Calculated properties

compound, symmetry, case, method, remark, lattice thermal conductivity at 200 K [W/(m K)], lattice thermal conductivity at 400 K [W/(m K)], lattice thermal conductivity at 600 K [W/(m K)]
zinc-blende InAs, F-43m, "Zr on In's site, charge +1, no free-carrier scattering, 1e20 defects/cm³", r²SCAN + T-matrix and Boltzmann transport, this method missed its lab check on dopants that give free carriers; the defect's scattering is probably a little low; the host's gap nearly or wholly closes in this functional, 21.9, 12.0, 7.99